DFT-PBEsol predicts that a neutral C interstitial in α-MoB<sub>2</sub> (supercell size: 24 atoms, chemical potential limit: Mo-rich) has an energy of formation of 4.85 eV.